Computed values

crystal; symmetry; method; energy of formation [eV per atom]
Ca2SiTe4; Pnma; r2SCAN+rVV10; -1.09
Y6Ni2Ge; Immm; r²SCAN; -0.39